Computed values

crystal & space group & system & theory & remark & result \\
\hline
Be$_{3}$GePN$_{5}$ & C2 & - & r²SCAN & - & ρ$_{calc}$ 4.00 g/cm^3; energy above the convex hull of competing phases 18 meV/atom; E$_{coh}$ 5.25 eV atom⁻¹ \\
In$_{3}$O$_{2}$(OH)$_{4}$F & P2$_{1}$/m & - & HSE06+D3 & - & computed E$_{g}$ 4.10 eV \\
MgAl2O4 spinel & Fd-3m & - & DD-RSH-CAM & - & computed minimum direct energy gap less the fundamental gap with the dielectric-dependent range-separated hybrid DD-RSH-CAM 0.01 eV \\
Na3IrHg2Sn3 & P-62m & (11-20) surface & r²SCAN & - & γ$_{surf}$ 0.54 J m-2 \\
Y$_{18}$MnMo$_{5}$O$_{36}$ & P$\bar{3}$ & - & r2SCAN+U & - & formation enthalpy -3.47 eV atom⁻¹ \\
TaMo$_{2}$SnN & P4/nmm & - & r²SCAN & - & volume 15.6 Å³ per atom \\
Sr$_{2}$Ca$_{3}$O(O$_{2}$)$_{4}$ & C2/m & - & r²SCAN & - & volume 13.4 Å³ per atom \\
YIrO$_{4}$ & P2$_{1}$/c & neutral oxygen vacancy, at the O-rich extreme & r²SCAN & - & E$_{f}$ 2.77 eV \\
Ca$_{3}$OBr$_{6}$ & P$\bar{3}$ & - & r2SCAN+rVV10 & - & net magnetic moment μ 0.00 μB/atom \\
BaAl$_{2}$As$_{2}$ & P2$_{1}$/c & - & LDA & - & net magnetic moment μ 0.00 μB/atom \\
ScO & Fm-3m & (100) surface & RPBE & - & N adsorption energy (RPBE) -2.64 eV \\
Ti$_{3}$Te$_{2}$O$_{12}$ & R$\bar{3}$ & (01$\bar{1}$2) surface plane & r²SCAN & perhaps lowered by a distortion & γ$_{surf}$ 0.95 J m-2 \\
Hf$_{12}$HgTl$_{2}$Pb$_{4}$B$_{6}$Bi$_{3}$ & Pmm2 & - & r2SCAN+rVV10 & - & area fraction of the dominant facet family in the Wulff shape 71 %; mean surface energy of the equilibrium morphology 0.78 J m-2 \\
Nb$_{2}$BC & Cmcm & (101) surface plane & r2SCAN+rVV10 & - & γ$_{surf}$ 2.61 J m-2 \\
Zr$_{4}$Mn$_{3}$Fe$_{3}$Pd$_{2}$ & P$\bar{6}$m2 & - & r²SCAN & - & G 66 GPa; Young's modulus of elasticity 168 GPa \\
C$_{6}$Cl$_{6}$ & P2$_{1}$/c & - & r2SCAN+rVV10 & - & net magnetic moment μ 0.00 μB/atom \\